Sr₂HfSnO₆ in C2/m (P = 12 GPa) was studied in mBJ, where its mean electron mass equals 0.54 electron masses.
Within PBE+U, Hf₂TiSiO₈ in I4̄m2 is found to have a mean electron mass of 2.10 electron masses.
Hf₃ZrS₈ in C2/m was studied in rev-vdW-DF2 (remark: doubtful), where its mean electron mass equals 0.56 electron masses.
Tl₂SnCl₆ in Fm3̄m (P = 1 GPa) was studied in RPBE, where its mean electron mass equals 0.41 electron masses.
Within GGA-PBEsol, In₂GaAlO₆ in R3 is found to have a mean electron mass of 0.22 electron masses.
ScInGa₂O₆ in R3 ((0001) in-plane biaxial strain of -1.5%) was studied in GGA-PBE, where its mean electron mass equals 0.30 electron masses.
Within r2SCAN+D3(BJ), cubic perovskite CsCdF₃ in Pm3̄m is found to have a mean electron mass of 0.42 electron masses.
Within rev-vdW-DF2, chalcopyrite MgGeAs₂ is found to have a mean electron mass of 0.07 electron masses.
Within r²SCAN, BaSrTi₂O₆ in Amm2 (at the lattice parameters of BaSrZr₂O₆) is found to have a mean electron mass of 1.20 electron masses.
Within GGA-PBE, YSc₂Al₂N₅ in R3m (P = 3 GPa) is found to have a mean electron mass of 0.32 electron masses.
Sn₂S₃O₁₂ in R3̄ ((0001) in-plane biaxial strain of -1%) was studied in rev-vdW-DF2 (remark: doubtful), where its mean electron mass equals 1.91 electron masses.
GeSi5N8 in Pm was studied in DFT-LDA, where its mean electron mass equals 0.51 electron masses.
Within r²SCAN, Ge₃Si₃N₈ in Pm (+1.6% biaxial (010) strain at constant perpendicular cell length) is found to have a mean electron mass of 0.35 electron masses.
Within GGA-PBE, SnSi3C4 in P-43m (+1.6% uniaxial strain along [111]) is found to have a mean electron mass of 0.54 electron masses.
InAlO₃ in P6₃/mmc ((0001) in-plane biaxial strain of -1.5%) was studied in LAK, where its mean electron mass equals 0.30 electron masses.
Within TPSS, SiO2 in P6222 (at 10 GPa) is found to have a mean electron mass of 0.53 electron masses. Measurements on SiO2 (amorphous) find an electron mass of 0.5 m_e (film, tunnelling effective mass, thermally grown thin oxide, Fowler-Nordheim tunnelling).
Within r²SCAN, cubic BaTiO₃ in Pm3̄m ((001) in-plane biaxial strain of +1.2%) is found to have a mean electron mass of 0.66 electron masses. In experiments on unstrained BaTiO3 (phase not stated), the electron mass is 10 m_e (smallest effective mass, slightly oxygen-deficient).
Within GGA-PBEsol, Cd₃SeTe₂ in Imm2 (+2.4% [010]/[100] shear strain) is found to have a mean electron mass of 0.05 electron masses.
Within DFT-LDA, MgMn₃S₄ in P4̄m2 is found to have a mean electron mass of 1.49 electron masses.
Within GGA-PBE, TiSiO₄ in P6₃ is found to have a mean electron mass of 2.82 electron masses.
Within GGA-PBE, ScGaO₃ in R3c (-3% [0001] uniaxial strain) is found to have a mean electron mass of 0.53 electron masses.
Within GLLB-SC, SnZrS₄ in P3m1 is found to have a mean electron mass of 0.64 electron masses.
In2Ga3N5 in C2 was studied in GGA-PBEsol, where its mean electron mass equals 0.08 electron masses.
TiO₂ in P3₁21 (+1% [0001] uniaxial strain) was studied in GGA-PBE, where its mean electron mass equals 1.20 electron masses. Measurements on unstrained TiO2 (anatase, I41/amd) find an electron mass of 1 m_e (approximate).